DFT results

Compound	System	Method	Remark	Surface energy (mean of both faces, relative to the equally strained crystal) [J/m²]	Energy relative to the bulk monoclinic (P21/c) phase without strain [meV per cation]	Energy of the equally strained crystal that it was cut from relative to the bulk monoclinic (P21/c) phase without strain [meV per cation]	Magnitude of the difference between its faces' vacuum levels [eV]
a free-standing (001) film of 6 cation layers cut from monoclinic (P21/c) ZrO2	at +1.5% biaxial strain, bare	r2SCAN on r2SCAN+rVV10 geometries	not checked against measurements	1.62	481.0	15.5	0.00